Calculations on a surface Ru atom (bonded to 9 Ru, and to Cl and Mo of the adsorbate; 0.1 Å above the adsorbate-free surface's top heavy atom) beside the adsorbed product of the step MoOCl4 → MoOCl3* + Cl* on adsorbate-free Ru (0001) facet (adsorption density 0.99 nm⁻²) with r2SCAN+rVV10 (remark: the product may have lower forms) yield a shortest bond length Ru-Ru of 2.62 Å, a longest bond length Ru-Ru of 2.84 Å, a bond length Ru-Cl (to the adsorbate) of 2.43 Å and a bond length Ru-Mo (to the adsorbate) of 2.78 Å.